Computed values

r2SCAN predicts that Nd7ThRu8O24 (Pm) has a shear modulus μ of 66 GPa and a Young's modulus (Y) of 178 GPa.